the reaction cyclo[C(C(CH)(CH2))CCHC(CH2)CHCH]* → cyclo[C(C(C)(CH2))CCHC(CH2)CHCH]* + H* on Ru(10-15) by harmonic transition-state theory on rev-vdW-DF2 (remark: this method missed its lab check on barriers) -> base-10 logarithm of the forward reaction rate constant in s⁻¹ at 200 °C 5.5, base-10 logarithm of the forward reaction rate constant in s⁻¹ at 300 °C 6.9, base-10 logarithm of the forward reaction rate constant in s⁻¹ at 400 °C 8.0, log10 of the site-normalized backward rate constant in s⁻¹ at unit coverages, 300 °C 3.9
bimolecular surface reaction of N(CH3)2 and HCOOH adsorbates to HN(CH3)2 and HCOO adsorbates on the (321) face of molybdenum by harmonic transition-state theory on optB88-vdW//rev-vdW-DF2 (remark: the same calculation in rev-vdW-DF2 missed its lab check on barriers) -> base-10 logarithm of the per-site forward rate constant in s⁻¹ at 200 °C and unit coverages 2.4, base-10 logarithm of the per-site forward rate constant in s⁻¹ at 300 °C and unit coverages 4.1, base-10 logarithm of the per-site forward rate constant in s⁻¹ at 400 °C and unit coverages 5.3, log10 of the site-normalized backward rate constant in s⁻¹ at unit coverages, 300 °C 1.5